Simulation summary

At the r2SCAN with spin–orbit coupling level, mobile electrons in LiCuO (I4/mmm, #139) shows a Seebeck coefficient at 900 K (doping 1e+18 per cm³) of -642 μV/K, a Seebeck coefficient at 900 K (doping 1e+19 per cm³) of -445 μV/K, a Seebeck coefficient at 900 K (doping 1e+20 per cm³) of -253 μV/K and a Seebeck coefficient at 900 K (doping 1e+21 per cm³) of -103 μV/K.
At the r2SCAN with spin–orbit coupling level, holes in TaO2 (Pbca) (remark: The undoped crystal's own electrons and holes change the coefficient by 10 μV/K or more up to 10²¹ per cm³ at 300 K, up to 10²¹ at 600 K and up to 10²¹ at 900 K, and the second set's often at heavier doping and lower temperature too. Those values, of which some even have their sign reversed, hang on the overlap, and on giving electrons and holes the same relaxation time. r2SCAN can close a real gap. HSE06 gives these bands a gap of 0.45 eV) shows a Seebeck coefficient at 900 K (doping 1e+18 per cm³) of -49 μV/K, a Seebeck coefficient at 900 K (doping 1e+19 per cm³) of -48 μV/K, a Seebeck coefficient at 900 K (doping 1e+20 per cm³) of -36 μV/K and a Seebeck coefficient at 900 K (doping 1e+21 per cm³) of 76 μV/K.